{"formula": "Y2Sc2AlIn3N8", "sg": "P2", "case": "+0.75% uniaxial strain along [001]", "xc": "PBE", "d_max from Sc to its first coordination shell [angstrom]": 2.346, "avg. transverse strain εT [%]": -0.172}